Calculated properties

At the RPBE//rev-vdW-DF2 level, the dissociation of adsorbed SiBrN(CH$_3$)$_2$ into adsorbed SiN(CH$_3$)$_2$ and adsorbed Br on the Si-terminated (021) surface of ZrSi$_2$ (c < a < b setting) (remark: the barrier may be too low, as DFT didn't follow the whole path) shows an activation barrier from the adsorbed reactant of 0.14 eV.

According to r²SCAN+rVV10, CH4 adsorbed on α-cristobalite SiO2(101) with 4.9 Si-H per nm² (coverage 0.61 per nm², intact) has a net Bader charge on the adsorbate of 0.00 e and a vacuum level shift on adsorption of -0.01 eV.